DFT results

r2SCAN+rVV10 run on amorphous Si53N39O8 at 2.537 g/cm³ (remark: a learned potential made the glass) finished: E-modulus = 160 GPa, mean bond distance = 1.891 Å, energy of formation ΔE_f = -0.945 eV atom⁻¹, mean normal stress (positive in compression) = -5.7 GPa